First-principles data

When Sc2MnCo5B2 [P4/mbm, no. 127] is calculated with r2SCAN (remark: the magnetic order is undecided), the magnetic moment is 0.00 μB per atom.
We ran r2SCAN on ordered Sc1.5In1.5NO3F8 [P-1, no. 2] and found that its magnetic moment is 0.00 μB per atom.
We ran r2SCAN+rVV10 on the (101) face of LiBa2BiO [P4/mmm, no. 123] (remark: perhaps lowered by a distortion) and found that its surface energy is 0.84 J/m².
When HfNbSi2 [P1, no. 1] is calculated with r2SCAN, the density is 8.23 g/cm³, the energy above competing phases is 154 meV/atom, the cohesive energy is 6.18 eV/atom and the states at Fermi level is 0.37 per eV per atom.
When the (210) face of ScAsS [Pnma, no. 62] is calculated with r2SCAN, the surface energy is 0.58 J/m².
When HfVZn2 [Fm-3m, no. 225] is calculated with r2SCAN, the volume is 16.1 Å³ per atom.
When Mn4Tl3As4 [I4/mmm, no. 139] is calculated with r2SCAN, the volume is 23.4 Å³ per atom.
We ran r2SCAN+rVV10 on CrTeI [Pmmn] (remark: the magnetic order is undecided) and found that its largest atomic moment is 3.17 μB, its magnetisation is 0.39 T, its size of the spin polarisation at Fermi level is 61 % and its lead of parallel spins over the best other order is 2 meV per magnetic atom.
When LiTi4V3N8 [R-3m, no. 166] is calculated with r2SCAN, the volume is 9.1 Å³ per atom.
We ran r2SCAN+rVV10 on CuNbO3(CO2) [P-3] and found that its magnetic moment is 0.00 μB per atom.
We ran r2SCAN on Ti2MoC3 [Pnma, no. 62] and found that its density is 6.21 g/cm³, its energy above competing phases is 78 meV/atom, its cohesive energy is 6.99 eV/atom and its states at Fermi level is 0.28 per eV per atom.
We ran r2SCAN+rVV10 on ScTiSbO6 [P21, no. 4] and found that its magnetic moment is 0.00 μB per atom.
We ran r2SCAN+rVV10 on the (100) face of Ca2SnS4 [P21/m, no. 11] and found that its ionization energy is 6.42 eV.
We ran r2SCAN+rVV10 on Ti3NbP5 [P21/m, no. 11] and found that its formation energy is -1.08 eV per atom.
When MnCoAl2 [P4/mmm, no. 123] is calculated with r2SCAN, the bulk modulus is 118 GPa.
We ran r2SCAN+DMFT at 600 K with a fixed double counting on TiMn2GaC2 [P63/mmc, no. 194] (double counting: fixed, bands: r2scan, kelvin: 600) and found that its magnetic ions' share of the states at the poorer edge of the gap by DMFT, taken as 0 if there is no gap or a wide band sets it is 0.00 %.